DFT results

DFT-r2SCAN run on Sr2CN2F2 [P-3m1, no. 164] finished: ΔEf = -2.4 eV/atom
MACE-MPA-0 (machine-learned potential) run on FeCu2SiSe4 [Fmm2, no. 42] (remark: not the ground state) finished: V/N = 22 Å³/atom